## GaAl2PAs2 in P3m1, (11-20) surface, 5.9 Å film
HSE06@PBE results
calculated direct gap Eg,dir: 1.104 eV

## zinc-blende SiGe in F-43m
GGA-PBE results
lattice parameter a: 5.600 Å
theoretical density: 3.810 g/cm3
nearest-neighbor distance averaged over all atoms: 2.425 Å
mean Si–neighbor distance (4 nearest neighbors): 2.425 Å

## tetragonal Ga4Sb2AsP in P-42m
LAK results
E_f: -0.35 eV per atom

## L10 NiCu, platinum-on-nickel substitution, 25% Pt
LDA results
lattice parameter a: 2.496 Å
c: 3.574 Å
doped-site bond distance d_avg, averaged over the 12 nearest neighbours: 2.506 Å
relative change in mean atomic volume: 7.106 %

## triclinic CuSnF6 in P-1, neutral vacancy on the fluorine sublattice (site 3 of 3), 32-atom cell, from the pure elements
GGA-PBEsol results
formation enthalpy: 3.10 eV

## trigonal InAl2P2As in P3m1, (11-20) slab, 8.0 Å film
GGA-PBEsol results
γ_surf: 0.78 J m⁻²

## orthorhombic Hf2ZrNbN4 in Cmmm, neutral interstitial carbon, 32-atom cell
r²SCAN results
electronic density of states near the Fermi level (within about 0.4 eV): 0.308 states/eV per atom

## orthorhombic AuCuSb in Pmm2, (010) slab, 6.3 Å film
WC results
electronic density of states near the Fermi level (within about 0.2 eV): 0.535 states/eV per atom

## MoSi2-type Ti2Pd, (100) slab, 7.7 Å film
revPBE results
remark: doubtful: it includes the strain energy of another functional's geometry
γ_surf: 1.94 J m⁻²

## hexagonal TaNb4N5 in P-6m2
GGA-PBEsol results
electronic density of states near the Fermi level (within about 0.4 eV): 0.148 states/eV per atom
Voigt–Reuss–Hill shear modulus: 232.4 GPa
Hill Young's modulus EH: 568.7 GPa
elastic stiffness constant C11: 614.4 GPa
elastic stiffness constant C12: 223.5 GPa
elastic stiffness constant C13: 150.2 GPa

## 8H-silicon carbide
GGA-PBEsol results
lattice parameter a: 3.081 Å
c: 20.15 Å
measured: a = 3.079, c = 20.147 Å (8H1 (ccch stacking))

## rhombohedral Zr2CN in R-3m
MACE-MPA-0 (machine-learned potential) results
volume per atom: 12.6 Å³ per atom

## rhombohedral GaAlPSb in R3m, (11-20) slab, 4.1 Å film
HSE06@PBE results
ionization potential: 5.71 eV

## Hf3C2N in C2/m, (100) surface, 20.5 Å film
r2SCAN+rVV10 results
remark: doubtful: it includes the strain energy of another functional's geometry
γ_surf: 1.98 J m⁻²

## Cs5Sr2Bi2Sb in I4mm
PET-OMat-S+D3(BJ) (machine-learned potential) results
volume per atom: 49.4 Å³ per atom

## tetragonal YPbPS in P4/mmm
GGA-PBEsol results
electronic density of states near the Fermi level (within about 0.2 eV): 0.059 states/eV per atom